{"compound": "Fe2NiRh9", "space_group": "P4/mmm", "method": "DFT (r2SCAN)", "bulk modulus B0 [GPa]": 247}
{"compound": "Sr2GdWO6", "space_group": "C2/m", "method": "r²SCAN+U", "maximum local spin magnetic moment μ_spin within a sphere [μ_B]": 6.83}